DFT results

r2SCAN+rVV10 predicts that wurtzite-structure GaN containing 16.7 at.% calcium and 16.7 at.% zirconium relative to total cations (0 GPa, Ga32Ca8Zr8N48 quasirandom supercell, single configuration) has an effective coordination number of nitrogen of 3.6 and a mean bond length around N of 1.998 Å.